SG4 gives Si6Sn5 [C2/c] a DOS near EF (about ±0.4 eV) of 0.462 states/eV per atom.

rVV10 predicts that C6H12AgN2O8 [P-1] (+2.4% biaxial (001) strain at constant perpendicular cell length) has a calculated band gap Eg of 0.00 eV.

DFT (LDA) gives VPtAl [P6_3/mmc] (remark: doubtful: it includes the strain energy of another functional's geometry) a formation enthalpy of -0.55 eV per atom.

PBEsol+DMFT gives Ti2Ir2Co2CdGa [P-4m2] (fixed Ti2Ir2Co2ZnGa cell) a calculated band gap Eg of 0.00 eV.

DFT (r2SCAN) gives Na2LiSbSe4 [I-4] a conduction-band effective mass of 0.81 m0.

DFT-PBEsol predicts that KIn2TiCl6 [R3] (-3% uniaxial strain along [1-100]) has a cell parameter along the c axis of 18.12 Å, a ρ of 3.056 g/cm^3, a mean NN distance of 2.586 Å, a minimum distance from In to its nearest neighbors of 3.017 Å and a d_max from In to its first coordination shell of 3.375 Å.

DFT-PBEsol gives LaBiGeN2O2 [P3m1] (remark: doubtful) a formation enthalpy of -1.00 eV per atom.

DFT (LDA) predicts that C20H10I8O4 [P-1] (remark: doubtful) has a direction-averaged hole mass mh (harmonic mean) of 1.815 m0.

hybrid DFT (HSE06) gives TiPt2CoGe2 [P-6m2] (remark: doubtful: it includes the strain energy of another functional's geometry) a formation enthalpy of -0.35 eV per atom.

SevenNet-l3i5 (machine-learned potential) gives Ba2InAsP [P2_1/m] (under 0.5 GPa pressure) a volume of 33.9 Å³ per atom.

hybrid DFT (HSE06) predicts that Co3CuSn4 [P3m1] has a magnetic moment per atom of 0.71 μ_B/atom.

MACE-MPA-0 (machine-learned potential) predicts that Zr2Co2Ni [Immm] (-0.8% biaxial strain parallel to (001)) has a volume of 15.2 Å³ per atom.

hybrid DFT (HSE06) predicts that BaTi2GaO6 [Cm] has a calculated band gap Eg of 1.49 eV.

MS1 predicts that Rb4BeAsP [Cm] has a conduction-band effective mass of 0.32 m0.

OFR2 predicts that In2CuMnS4 [Fmm2] has a DOS near EF (about ±0.4 eV) of 0.321 states/eV per atom, a degree of spin polarisation around EF of -58.36 % and a highest spin magnetic moment among all atomic sites of 3.908 μ_B.

DFT-PBEsol gives MgAu2Ga [Fm-3m] (+2.4% biaxial strain in the (001) plane) a calculated band gap Eg of 0.00 eV.